Simulation summary

1. amorphous InGaZnO<sub>4</sub> bearing 6.9 OH groups per square nanometer, surface Zn atom (bonded to 4 O; 2.6 Å below the adsorbate-free surface's top heavy atom; one of 2 alike) beside reacted SiMe3Cl (split into C3H9Si (on O) and Cl (on In)), adsorption density 0.86 nm⁻²: PBEsol ΔSCF on r2SCAN+rVV10 geometries (remark: its lab check passed, but had no case like this; one small patch, and a learned potential made the glass; the surface is metastable, as it has a lower form; its calibration, in a metal, may not carry over; other products may be lower) core-level Zn 2p3/2 binding energy (from the vacuum level of the adsorbate-free surface, calibrated to one measured line) 1026.01 eV